HSE06 on r²SCAN geometries predicts that an O atom (bonded to 4 In; 2.46 Å from the defect) at an O vacancy (charge +2; the missing O was bonded to 3 In; nearest metals In at 2.3 Å, In at 2.5 Å, In at 2.8 Å, In at 3.2 Å and In at 3.2 Å) in a-In-Zn-O (cation ratio In:Zn = 5:1) (remark: such values missed their lab check; a learned potential made the glass) has an electric quadrupole coupling constant C_Q of the O-17 nucleus of -2.96 MHz. PBEsol on r²SCAN geometries gives vacancy-assisted Ni migration in cubic RuSi (ruthenium monosilicide) (Pm-3m, #221) (Ru-site substitutional–vacancy pair, vacancy also on the Ru site) (remark: not checked against measurements) a solute–vacancy binding enthalpy at 0 K (positive when the pair is bound) of 0.28 eV. PBEsol on HSE06 geometries gives the Te_Si-In_Si associate in diamond cubic silicon (charge 0, spin 1/2, about C3v symmetry, nucleus: Si with 4 Si at 2.36 Å, 4.48 Å from the atom with the most spin, mean of 3 alike) (remark: the cell is far too small for this state) a Voronoi atomic spin population ρ of 0.004 electrons. DFT-HSE06 predicts that a missing oxygen atom with 2 added hydrogen atoms near the GaN(0001)/Al2O3 interface (0.8 Å into amorphous Al2O3 from interface 1 (Ga face, (0001), of GaN)) (remark: one site in one model; a metastable level; this method missed its lab check) has an ε(+1/0) − E_VBM, GaN of 0.63 eV. r²SCAN+rVV10//rev-vdW-DF2 gives BH3 adsorbate on Rh(111) with a preadsorbed Me-amd density of 2.5 nm⁻² (1.57 nm² cell, Me-amd: N,N'-dimethylacetamidinate) (remark: the same calculation in rev-vdW-DF2 missed its lab check on clean surfaces; the slab's lower magnetic state isn't used; the clean surface's cell may differ in width) a change in adsorption energy relative to the clean surface (positive = weaker binding) of 0.05 eV. DFT-PBEsol predicts that zinc blende AlN with Ga on 16.7% of the cation sites and Lu on 16.7% of the cation sites (stress-free, one quasi-random Al32Ga8Lu8N48 cell) (remark: not checked against measurements) has an a-axis lattice constant of 4.512 Å. harmonic transition-state theory on r²SCAN+rVV10//rev-vdW-DF2 gives the reaction MoO2NBr* → MoO2Br* + N* on Mo/N-terminated β-Mo2N(001) (remark: the same calculation in rev-vdW-DF2 missed its lab check on barriers) a log10 k_fwd (s⁻¹) at 200 °C of 2.6, a log10 k_fwd (s⁻¹) at 300 °C of 4.5, a log10 k_fwd (s⁻¹) at 400 °C of 5.8 and a base-10 logarithm of the per-site reverse rate constant in s⁻¹ at 300 °C and unit coverages of 3.3. r²SCAN+rVV10 with HSE06 band edges predicts that the point defect Si_i in stibnite antimony(III) sulfide (Pnma, #62) (remark: a further charge may be stable; a lower state may be missing) has an upper limit of the stable charge-state range of 4 e and a lowest thermodynamically stable charge state of 0.00 e. PBEsol + non-self-consistent spin-orbit coupling on rescaled r²SCAN geometries gives a freestanding 0.67 nm thick membrane with (100) surface orientation, made of tetragonal NbP (niobium phosphide) (I4_1md, #109) (4 atomic planes, ordered array of 2.6 F adatoms per nm² on the upper surface, at 300 K, current flow in the [010] direction) (remark: not checked against measurements) a ballistic conductance per unit width of 3.33 G₀/nm, a conductance per unit cross-section in the ballistic limit of 0.388 ×10¹⁵ S/m², a ballistic conductance per unit area relative to bulk of 6.67, a fraction of bulk conductivity at the same constant scattering time of 3.64 and a ballistic conductance normalised by that of the bare film for the same transport direction of 0.818. PBEsol on r²SCAN+rVV10 geometries predicts that a T-phase (P42/nmc) Hf0.5Zr0.5O2 (112) film with 8 layers of metal ions and vacuum on both sides (indices based on a 3.6 × 3.6 × 5.2 Å unit cell, alternating Hf/Zr layers, 1 substitution(s) of 2 Cl for one O per 37 Å² on each side) (remark: not checked against measurements; it may have no barrier to the lower form; rough, as the bare film leaves this phase; only metastable) has a ΔE per O → 2 Cl exchange vs. the bare slab (HCl in, H2O out, negative if favorable) of -2.083 eV. DFT-r2SCAN predicts that O-vacancy defect near the interface of an amorphous La2O3 film on amorphous SiO2 (interface 1, depth 6.1 Å into a-La2O3, 4 lanthanum neighbors) (remark: one site in one model; the glass itself may hold the carrier; a lower electronic state wasn't relaxed; includes a wider rearrangement of the stack; not converged with the cell's size; the same calculation in HSE06 missed its lab check) has a thermodynamic transition level ε(+1/0) relative to the valence band maximum of amorphous La2O3 of 3.21 eV. rev-vdW-DF2 predicts that adsorbed SiH3SiH2SiH2 on tetragonal MoSi2(112) (Si termination, 14.5 F/nm² preadsorbed) (lateral cell area: 1.24 nm²) (remark: this method missed its lab check on clean surfaces; the surface itself rearranges; the layer rearranges into a higher form than its reference, and a lower one may exist; the layer has a lower arrangement that the search missed; may include a further rebuilding of the surface) has a reaction energy of formation from gaseous SiH4 and gaseous H2 of 0.01 eV and a change in adsorption energy relative to the clean surface (positive = weaker binding) of 1.03 eV. DFT-r2SCAN gives substitutional Na on the Zn site at a perfect screw dislocation in cubic ZnSe (zinc(II) selenide) (F-43m, #216) (b = 1/2⟨110⟩, u = ⟨110⟩, minimum-energy core found, linear defect density of one per 16.0 Å) (remark: this method missed its lab check in Si; the core shifts or is rebuilt, so it depends on the defects' spacing) a segregation energy to the dislocation for charge state -1, sign chosen so that positive means attraction of 0.90 eV. optB88-vdW//rev-vdW-DF2 gives the reaction Ru(C2H5)Cp(CO)2* → Ru(CH3CH)Cp(CO)2* + H* on Ru(10-15) precovered with 4.1 C2H5 per nm² (1.69 nm² cell) (remark: the same calculation in rev-vdW-DF2 missed its lab check on clean surfaces' barriers; any barrier to entering the layer is left out) a transition-state energy relative to the gas-phase reactant of -1.82 eV. DFT-r2SCAN predicts that the C-O interstitial pair in cubic Co (cobalt) (Fm-3m, #225) (periodic simulation cell of 108 sites) has a distance between the carbon and oxygen atoms in the most energetically favorable arrangement found of 2.58 Å. r²SCAN+rVV10 predicts that the band of the C-C stretch of CH bonded to two C and Hf (the lower in wavenumber of 2 such; 2 modes per cell) at the reacting site after the step O-Hf(C5H5)2Cl* + H2O → O-Hf(C5H5)2(OH)* + HCl (earlier: HfCp2Cl2 binds at O-H and loses Cl as HCl) on hydroxylated α-cristobalite SiO2(101) (single silanols, 4.9 OH/nm²) (A_cell = 1.6 nm²) (remark: not checked against measurements; the product may have lower forms) has an IR intensity per cell with the field normal to the surface of 4.1 km/mol. rev-vdW-DF2 predicts that B adsorbed on Ni/Si-terminated NiSi(010) (a, b, c labelled so that b < a < c, 1.7 B atoms per square nanometre, lowest-energy site) has a h_B above the clean-surface top atomic plane of 0.56 Å, a shortest B–Si distance of 1.93 Å, a shortest B–Ni distance of 1.96 Å and a net charge on boron (Bader partitioning) of -0.97 e. r²SCAN on r²SCAN+rVV10 geometries predicts that the reaction Se-Se + CH3OH → Se-OCH3 + H-Se of one molecule with one Se-Se bond in a-GeSe2 (d(Se–Se) = 2.35 Å for a single typical bond, attacked Se: 1 Se, 1 Ge, leaving Se: 1 Se, 1 Ge, 100° to the bond) (remark: barely checked against measurements; a learned potential made the glass; probably about 0.2 eV too low, to judge by coupled cluster on molecules; the highest of 2 saddles) has a transition state energy ETS (referenced to the free gas and pristine glass) of 2.42 eV and a reaction barrier measured from the molecule's most stable state beside the bond of 2.53 eV. HSE06 on r²SCAN geometries gives an O atom (bonded to 2 In and 1 Ga; 2.62 Å from the defect) at an O vacancy holding one H (charge +1; as H on metal; the missing O was bonded to 1 In and 2 Ga; nearest metals Ga at 1.9 Å, In at 2.3 Å, Ga at 2.5 Å, Ga at 2.8 Å and Ga at 3.5 Å) in a-In-Ga-O (cation ratio In:Ga = 1:2) (remark: such values missed their lab check; a learned potential made the glass) an electric quadrupole coupling constant C_Q of the O-17 nucleus of 4.84 MHz. HSE06 on r²SCAN geometries predicts that a Ga atom (neighbours O at 1.84, 1.85, 1.87 and 1.90 Å; nearest metal Ga at 2.80 Å; 1.93 Å from the defect) at an O vacancy (charge +2; the missing O was bonded to 2 Ga and 1 Zn; nearest metals Ga at 1.9 Å, Zn at 2.3 Å, Ga at 2.6 Å, Zn at 3.2 Å and Zn at 3.2 Å) in amorphous In-Ga-Zn oxide (In:Ga:Zn = 1:2:1) (remark: such values missed their lab check; a learned potential made the glass) has a ⁷¹Ga quadrupole coupling constant (C_Q) of 26.3 MHz and a ηQ of 0.49. PBEsol ΔSCF on r²SCAN+rVV10 geometries predicts that a Cl atom (bonded to Hf, and to Zr of the surface; accepting an H bond from O; one of 2 alike) of intact adsorbed HfCp2Cl2 on (-111)-oriented monoclinic ZrO2 after surface hydroxylation (4.5 × 10¹⁴ OH/cm² in bridging sites) (surface concentration Γ = 0.75 nm⁻²) (remark: not checked against measurements; partly dissociated, with a bond stretched by over 18%; at best metastable, as a reacted form is lower; a bond of the surface opens) has a core-level Cl 2p3/2 binding-energy shift (relative to Cl bonded to Hf in gaseous HfCp2Cl2) of -0.79 eV. r²SCAN+rVV10 gives the reaction AlCl3(en)* + 3 H* (on O) → Al vacancy holding 3 H + AlCl3(en)(g) (en = ethylenediamine) at a top Al atom (originally bonded to 3 O) on bare α-Al2O3(0001) (1.37 nm² cell) (remark: not checked against measurements; a state may be metastable) an energy cost of releasing the etch product from the surface into the gas phase of 3.61 eV. DFT-r2SCAN gives Zn2SnO4 (P4122) with Al on 6.25% of the Zn sites (1.5×10²¹ cm⁻³) (periodic array of neutral dopants, site beside 6 O, at the undoped r2SCAN lattice, site symmetry 2, no spin-orbit coupling) (remark: not checked against measurements) a valence band edge shift due to doping (lowest split component) of -0.462 eV, a spectral weight of the lowest sublevel of the split valence band edge of 12 %, a change in energy with doping of the next-to-lowest level arising from valence band edge splitting of -0.054 eV, a spectral weight of the second-lowest VBM-derived level of 45 %, a doping-induced shift of the third-lowest level into which the valence band edge splits of 0.034 eV and a spectral weight of the third-lowest split valence-band-edge level of 29 %. DFT-HSE06 gives the point defect Sn_Y in bixbyite yttrium(III) oxide (6-fold O-coordinated Y site, mean distance 2.28 Å, total magnetic moment 1 μB for q = 0 and 0 μB for q = -1) (remark: one charge is never the lowest (negative U); the host also self-traps holes; such energies were too low in their lab check) a vertical emission energy for radiative capture of a hole by the defect in charge state -1 of 2.14 eV and an E_opt (vertical), hole photoionization to the valence band from charge 0 of 4.90 eV.